Calculated properties

r2SCAN+rVV10 gives the etch step CF3I(g) → CF3 (on 1 In) + I (on 1 As) (CF3I breaking its C-I bond) on bare (110) facet of InAs (1.57 nm² slab cell) a Bader charge of the reacting C atom at the transition state of 1.58 e and a Bader charge of the reacting I atom at the transition state of -0.10 e.